Computed values

DFT-PBEsol run on Ga7P2As3Sb2 in #8, at a pressure of 2 GPa finished: median energy of optical excitations = 3.670 eV
DFT-PBEsol run on Pb3GeSe4 in #139, constrained to the Pb3SnSe4 lattice finished: median energy of optical excitations = 2.063 eV
HLE17 run on La2PbI2 in #166 finished: median energy of optical excitations = 1.207 eV
DFT-r2SCAN run on Al2S3 in Pna21 finished: median energy of optical excitations = 6.899 eV
MVS run on carbon dioxide in #136, at a pressure of 8 GPa finished: median energy of optical excitations = 10.74 eV
MS0 run on BPH5Br in #36 finished: median energy of optical excitations = 9.609 eV
DFT-r2SCAN run on Hg3GeO4 in P1 finished: median energy of optical excitations = 5.568 eV
DFT-PBEsol run on Ca2AuO2I in R-3m, +1.5% biaxial strain in the (10-10) plane finished: median energy of optical excitations = 6.246 eV, E_strain = 2.665 meV atom⁻¹, average in-plane stress (σ_xx + σ_yy)/2 (tensile > 0) = 1.446 GPa
TASK run on AuTlI4 in #12 finished: median energy of optical excitations = 3.643 eV
DFT-PBEsol run on ordered Al0.875In0.125N in #164 finished: median energy of optical excitations = 8.356 eV
DFT-PBEsol run on ordered Mg0.8Hg0.2S in #166 finished: median energy of optical excitations = 5.626 eV
HSE06+BSE run on CdTiCl6 in R-3 finished: median energy of optical excitations = 5.663 eV
DFT-PBEsol run on Tl6WO12 in R-3 finished: median energy of optical excitations = 3.824 eV
DFT-PBEsol run on Zn3SnSi2O8 in C2/m finished: median energy of optical excitations = 7.521 eV
OFR2 run on Ni2In-type calcium hydride, initially P63/mmc finished: median energy of optical excitations = 5.510 eV
DFT-r2SCAN run on AlHf2NbO8 in #119, ε_biax = -2.4% in the (001) plane finished: median energy of optical excitations = 8.801 eV, E_strain = 17.90 meV atom⁻¹, average in-plane stress (σ_xx + σ_yy)/2 (tensile > 0) = -9.904 GPa